First-principles data

Q: What does HSE give for Ti2GeO6 (space group P-31m, trigonal)?
A: The computed min. direct gap is 3.55 eV.

Task: estimate the r²SCAN+rVV10 result for CaBi2Te4 (space group R-3m, rhombohedral).
Answer: κ_L along a at 300 K (BTE, r2SCAN) 2.74 W m-1 K-1, b-axis lattice thermal conductivity at 300 K from the Boltzmann transport equation with r2SCAN 2.74 W m-1 K-1, r2SCAN BTE lattice thermal conductivity along c at 300 K 0.84 W m-1 K-1, MFP below which phonons contribute 50% of κ_lat at 300 K (r²SCAN, BTE) 28.4 nm, isotopically pure average lattice thermal conductivity at 300 K (r2SCAN, BTE) 2.12 W m-1 K-1 and four-phonon contribution to the total scattering rate of heat-carrying phonons at 300 K (BTE, r2SCAN) 9.1 %

Q: What does GGA-PBEsol give for ZrMnSi2 (space group Immm, orthorhombic)?
A: The largest atomic magnetic moment is 1.41 Bohr magnetons, the spontaneous magnetization is 0.00 T, the absolute value of the spin polarization at E_F is 0.00 % and the FM stabilisation energy against the most favourable competing order is -8 meV per magnetic atom.

Q: What does r²SCAN give for BaMnBiF (space group P4/nmm) (gap: HSE06, wavelength: 193, thickness: 500)?
A: The computed Kane parameter E_p for the transition across the lowest direct bandgap is 1.63 eV.

Task: estimate the r²SCAN result for Sr3TaAs3O (space group Pnma).
Answer: shear modulus 24 GPa and Young's modulus (Y) 61 GPa

Q: What does Boltzmann equation in r²SCAN give for 9R perovskite barium metasilicate?
A: The fractional contribution of intermode tunnelling to κ_ph at T = 300 K from the phonon Boltzmann equation in r2SCAN is 15.28 %, the maximum-to-minimum directional phonon thermal conductivity ratio at 300 K from the r²SCAN functional is 1.74, the lowest directional κ_L at 300 K (r2SCAN) is 3.33 W m-1 K-1, the mean relative phonon linewidth at 300 K (r2SCAN) is 5.4 % and the r2SCAN BTE lattice thermal conductivity at 300 K, averaged over x, y and z is 4.16 W m-1 K-1.

Task: estimate the GGA-PBEsol result for the (113) ScTi2Al5 surface (space group P4/mmm, tetragonal).
Answer: γ_surf 1.7 J/m²

Q: What does r²SCAN give for Mg5ZnO6 (space group C2/m)?
A: The volume per atom is 9 Å3/atom.

Task: estimate the r²SCAN result for the (210) Cd6GeO8 surface (space group Fm-3m, cubic).
Answer: γ_surf 1.1 J/m²

Q: What does r²SCAN+D4 give for HgF (space group I4/mmm)?
A: The shear modulus is 17 GPa and the Young's modulus (Y) is 45 GPa.

Q: What does r²SCAN+rVV10 give for CdGa2GeAs4 (space group I-42m, tetragonal)?
A: The B_0 is 69 GPa.

Q: What does Boltzmann equation in r²SCAN+U give for CuAl2O4 (space group I41/amd)?
A: The κ_C/(κ_P + κ_C) at T = 300 K (r2SCAN+U phonon BTE) is 13.00 % and the mean phonon Γ/ω at 300 K (r2SCAN+U BTE) is 2.60 %.

Q: What does HSE give for PbMg2GeN4 (space group Pmn21, orthorhombic)?
A: The computed energy band gap is 1.8 eV.

Q: What does r²SCAN+U give for Mn3V2O8 (manganese orthovanadate) (space group Cmce, orthorhombic)?
A: The shear modulus is 50 GPa and the Young's modulus (Y) is 132 GPa.

Task: estimate the r²SCAN result for C14 Laves phase ThMn2.
Answer: volumetric mass density 9.25 g/cm^3, energy above the convex hull of competing phases 8 meV per atom, cohesive energy per atom 4.15 eV atom⁻¹ and D(E_F) 0.90 per eV per atom

Q: What does HSE give for Mg6TeS5 (space group C2/m, monoclinic)?
A: The computed min. direct gap is 2.76 eV, the computed E_g (with SOC) is 2.72 eV, the volumetric mass density is 3.17 g/cm^3 and the energy above the convex hull of competing phases is 63 meV per atom.

Task: estimate the GGA-PBEsol result for SrMg9Al3 (space group C2/m, monoclinic).
Answer: volumetric mass density 2.21 g/cm^3, energy above the convex hull of competing phases 13 meV per atom and D(E_F) 0.41 per eV per atom

Q: What does r²SCAN+U give for Fe2WO6 (space group Pbcn, orthorhombic)?
A: The volumetric mass density is 6.82 g/cm^3 and the energy above the convex hull of competing phases is 10 meV per atom.

Task: estimate the an optimally tuned hybrid result for Al2SiS (space group I-42d, tetragonal).
Answer: computed energy band gap 1.9 eV

Q: What does r²SCAN give for ZrVO4 (space group P2/c, monoclinic)?
A: The MFP below which phonons contribute 50% of κ_lat at 300 K (r²SCAN, BTE) is 25.6 nm and the four-phonon contribution to the total scattering rate of heat-carrying phonons at 300 K (BTE, r2SCAN) is 3.7 %.

Q: What does r²SCAN give for the (100) Ni3Sn surface (space group Pmmn, orthorhombic) (no spin)?
A: The work function Φ is 4.8 eV.

Q: What does r²SCAN give for KGaO2 (potassium metagallate) (space group Ima2, orthorhombic)?
A: The total magnetic moment per atom is 0.0 μB/atom.

Q: What does HSE06, on the structure from r²SCAN, of the electrons alone, at long wavelengths give for CdAs2O6 (cadmium metaarsenate) (space group P-31m, trigonal)?
A: The HSE06-calculated refractive-index anisotropy Δn is 0.138 and the refractive index n (HSE06) is 1.899.

Task: estimate the anisotropic Eliashberg theory in r²SCAN result for Ni2CuSi4 (space group R-3m, rhombohedral).
Answer: anisotropic Migdal–Eliashberg critical temperature T_c (r²SCAN, SOC-corrected where applicable) 0.1 K